Calculated properties

BaZrSe3 (Cmmm), on the lattice of BaZrS3
functional: r²SCAN
remark: without LO-TO splitting
highest Γ-point phonon frequency: 297 cm^-1